Calculated properties

Q: What does RPBE give for the (010) surface of WSiGe (Cmmm, no. 65) (4.0 Å film)?
A: The work function is 4.35 eV.

Task: estimate the PBE result for the (010) surface of RuMnO4 (Cmmm, no. 65) (6.4 Å film) (remark: doubtful).
Answer: work function 6.33 eV

Task: estimate the revPBE result for the (100) surface of IrSbS (Pmn21, no. 31) (9.6 Å film).
Answer: work function 4.79 eV

Task: estimate the r2SCAN+D3(BJ) result for the (110) surface of PbLi2Sn (Fm-3m, no. 225) (9.9 Å film).
Answer: work function 3.48 eV

Task: estimate the PBE result for the (11-20) surface of Ag2GaSn (P-6m2, no. 187) (4.8 Å film).
Answer: work function 4.35 eV

Q: What does WC give for the (11-20) surface of NaMoO2 (R-3m, no. 166) (8.5 Å film)?
A: The work function is 2.42 eV.

Q: What does PBE give for the (010) surface of PtNiGe (Pmmn, no. 59) (11.0 Å film)?
A: The work function is 4.90 eV.

Task: estimate the LDA result for the (001) surface of B1 hafnium monocarbide (7.0 Å film).
Answer: work function 4.26 eV
Experimentally, HfC (Fm-3m) has a work function of 3.4 eV.

Task: estimate the PBE result for the (001) surface of PtGa (P213, no. 198) (5.0 Å film).
Answer: work function 4.79 eV

Task: estimate the PBEsol result for the (11-20) surface of TaNbC2 (R-3m, no. 166) (6.3 Å film).
Answer: work function 4.37 eV

Task: estimate the PBEsol result for a sheet of SbVTe2Se2.
Answer: work function 5.05 eV

Task: estimate the PBE result for the (111) surface of Cs2IrCl6 (cesium hexachloroiridate) (Fm-3m, no. 225) (17.5 Å film).
Answer: work function 5.52 eV

Task: estimate the PBE result for the (110) surface of FeNi2Zn (Pmmm) (6.1 Å film).
Answer: work function 4.47 eV

Q: What does PBE+D3(BJ) give for a sheet of AgSiF6 (P-1) (2 layers)?
A: The work function is 8.72 eV.

Task: estimate the PBEsol result for the (100) surface of Ca2MgPdZn (Imm2) (6.5 Å film).
Answer: work function 3.35 eV

Task: estimate the r2SCAN result for the (001) surface of CrB-type calcium monosilicide (Cmcm, no. 63) (9.7 Å film).
Answer: work function 3.48 eV

Task: estimate the PBEsol result for the (11-20) surface of SiC (P63/mmc) (8.6 Å film).
Answer: work function 5.42 eV
Experimentally, SiC (phase not stated) has a work function of 3.5 eV (thermionic emission).

Q: What does LDA give for a (11-20) film of CrB2 (about 7 Å thick) (remark: doubtful)?
A: The work function is 5.82 eV.

Q: What does PBEsol give for the (010) surface of AgCu4Al5 (Cm, no. 8) (8.2 Å film)?
A: The work function is 4.70 eV.

Q: What does PBEsol give for the (100) surface of Sn2SeTe (C2/m, no. 12) (21.3 Å film)?
A: The work function is 4.00 eV.

Task: estimate the PBE result for the (10-11) surface of PtAs2 (platinum diarsenide) (P-3m1, no. 164) (13.1 Å film).
Answer: work function 4.81 eV

Task: estimate the r2SCAN result for a (010) slab of TiSi (titanium monosilicide) (about 7 Å thick, with C for the outermost Si).
Answer: work function 2.87 eV

Q: What does r2SCAN+SOC give for a 2D sheet of PbGeSi6C6Sn2 (Pm, no. 6) (2 layers) (remark: doubtful)?
A: The work function is 3.88 eV.

Q: What does PBE give for a 2D sheet of MoReS2Te2 (Cm, no. 8) (2 layers) (remark: doubtful)?
A: The work function is 3.81 eV.

Task: estimate the PBEsol result for the (110) surface of NiZnSb (F-43m, no. 216) (4.1 Å film).
Answer: work function 4.59 eV

Q: What does PBE give for a (101) slab of MnFe (about 8 Å thick ({111} on the underlying cubic axes), with Pt for the outermost Mn) (remark: doubtful: the cells may be in different spin or electronic states, so their differences needn't come from the stated change)?
A: The work function is 5.18 eV.

Task: estimate the PBEsol result for the (10-10) surface of L11 PtCu (3.9 Å film).
Answer: work function 5.36 eV

Task: estimate the PBEsol result for the (001) surface of CdO (Fm-3m) (9.4 Å film) (remark: doubtful).
Answer: work function 4.96 eV

Task: estimate the r2SCAN result for the (11-20) surface of FeNiSe2 (P-3m1, no. 164) (5.4 Å film) (remark: doubtful).
Answer: work function 4.92 eV

Q: What does r2SCAN give for a (0001) film of Mg3Au (about 8 Å thick, with Al for the outermost Mg)?
A: The work function is 4.26 eV.

Task: estimate the r2SCAN result for the (10-10) surface of ScOs2 (P63/mmc) (13.4 Å film).
Answer: work function 3.63 eV

Q: What does rev-vdW-DF2 give for the (010) surface of NiAl3 (nickel trialuminide) (C2/m, no. 12) (5.6 Å film)?
A: The work function is 4.59 eV.